{"compound": "monoclinic GaB3As3Sb", "space_group": "Cm", "method": "PET-OMat-S (machine-learned potential)", "B_0 [GPa]": 91}
{"compound": "hexagonal LiSr2CuBi2", "space_group": "P-6m2", "method": "PET-MAD-S 1.6 (machine-learned potential)", "B_0 [GPa]": 35}